Computed values

Formula & Symmetry & Method & Remark & Formation energy [eV/atom] \\
\hline
BiCo$_{2}$GaO$_{6}$ & R3 & DFT (r2SCAN) & not the ground state & -1.4 \\
AuNiS$_{2}$ & R$\bar{3}$m & DFT (PBEsol) & - & -0.3 \\
Ag$_{8}$HfMg$_{2}$Ti & Immm & DFT (PBEsol) & - & -0.1 \\
C$_{5}$Si$_{2}$Ta$_{2}$Ti & P3m1 & DFT (PBEsol) & - & -0.1 \\
Pb$_{3}$STe$_{2}$ & P$\bar{3}$m1 & DFT (r2SCAN) & - & -0.6 \\
NSc$_{6}$Sn$_{2}$ & Fm$\bar{3}$m & DFT (PBEsol) & - & -0.9 \\
La$_{2}$RuSrY & P4/mmm & MACE-MPA-0 (machine-learned potential) & - & -0.2 \\
HgS$_{2}$Zn & P3m1 & DFT (LDA) & - & -0.6 \\
MgAg2SnS4 & I-4 & r²SCAN+D3(BJ) & - & -0.7 \\
Sr2Zn2Al & Immm & MACE-MPA-0 (machine-learned potential) & - & -0.2 \\
Ir$_{2}$MoTa & Pmmm & MS2 & doubtful: it includes the strain energy of another functional's geometry & -0.4 \\
AsFeNb & F$\bar{4}$3m & RPA@r²SCAN & - & -0.5 \\